First-principles data

Ca3ZnN (space group Pm-3m) | PBEsol | density of states within about 0.4 eV of the Fermi level: 0.648 states/eV per atom | shear modulus (Hill average): 35.19 GPa | Young's modulus (Hill average): 85.79 GPa | elastic constant C11: 101.2 GPa | elastic constant C12: 25.76 GPa | elastic constant C44: 33.58 GPa